Simulation summary

Q: What does r2SCAN meta-GGA give for Nd4Si3S12 (No. 161) (at 600 K)?
A: The lattice thermal conductivity κL of an individual 100 nm crystallite along the a axis is 0.37 W/(m K), the intragranular κ_lat along the b axis (grain size 100 nm) is 0.37 W/(m K) and the lattice thermal conductivity along the c axis within a single 100 nm grain is 0.53 W/(m K).

Q: What does r²SCAN+U give for Mn3SiO4F2 (Pnma) (at 300 K)?
A: The median mean free path of heat carriers is 23 nm, the median vg of heat-carrying phonons is 2.9 km s⁻¹ and the median lifetime of heat-carrying phonons is 6.7 ps.

Task: estimate the r2SCAN meta-GGA result for AlB2-type ScB2 (No. 191).
Answer: Sc RMS displacement per axis at 298 K 0.052 Å and B RMS displacement per axis at 298 K 0.061 Å

Q: What does r2SCAN meta-GGA give for Zn3Al2Te6 (No. 146)?
A: The powder SHG coefficient is 22.7 pm/V, the largest second-harmonic generation d coefficient for all-parallel polarisations is 49.4 pm/V and the nonlinear optical Miller delta δM is 0.087 pm/V.

Q: What does r2SCAN meta-GGA give for Na3Gd(BO3)2 (No. 14)?
A: The Na RMS displacement per axis at 298 K is 0.125 Å, the Gd RMS displacement per axis at 298 K is 0.074 Å, the B RMS displacement per axis at 298 K is 0.088 Å and the O RMS displacement per axis at 298 K is 0.110 Å.

Task: estimate the r2SCAN meta-GGA result for BiOSe (I4/mmm).
Answer: electronic dielectric constant 11.2, ionic permittivity 77.1, optical refractive index 3.35, birefringence magnitude 0.410, sub-gap reflectivity R 0.292 and electronic part of the polarisability (αel) 11.4 Å³ per formula unit

Task: estimate the r²SCAN+rVV10 and r²SCAN result for Cd(H2PO4)2·2H2O (No. 14).
Answer: centre of the most intense infrared absorption band 2972 cm^-1, intensity of the strongest IR band 5954 km/mol, sum of IR intensities 28955 km/mol and highest polar longitudinal optical phonon frequency 3393 cm^-1

Task: estimate the r²SCAN+rVV10 result for Ga4SnSb2Te (No. 121).
Answer: highest phonon frequency ω_max 244 cm^-1, ωLO,max at Γ 244 cm^-1, mean vibrational frequency 141 cm^-1, θD (from mean phonon frequency) 270 K, widest phononic band gap 15 cm^-1 and energy of zero-point lattice vibrations 26.2 meV atom⁻¹

Q: What does r2SCAN meta-GGA give for BaCaCuO3 (No. 12)?
A: The F_vib(50 K) is 49 meV atom⁻¹, the F_vib(100 K) is 47 meV atom⁻¹, the F_vib(200 K) is 35 meV atom⁻¹, the F_vib(298 K) is 13 meV atom⁻¹, the F_vib(600 K) is -91 meV atom⁻¹ and the F_vib(1000 K) is -287 meV atom⁻¹.

Task: estimate the r2SCAN meta-GGA result for Sr2H3I (No. 164) (at 300 K).
Answer: median mean free path of heat carriers 10 nm, median vg of heat-carrying phonons 2.0 km s⁻¹ and median lifetime of heat-carrying phonons 5.6 ps

Task: estimate the r2SCAN meta-GGA result for MnFeB2 (No. 38).
Answer: average vibrational frequency of the manganese atoms 268 cm^-1, average vibrational frequency of the iron atoms 254 cm^-1 and average vibrational frequency of the boron atoms 588 cm^-1

Q: What does r²SCAN+U and HSE06 give for pyrochlore Tm2Mn2O7?
A: The electronic dielectric constant is 6.08, the ionic permittivity is 13.2, the optical refractive index is 2.47, the birefringence magnitude is 0.000, the sub-gap reflectivity R is 0.179 and the electronic part of the polarisability (αel) is 17.7 Å³ per formula unit.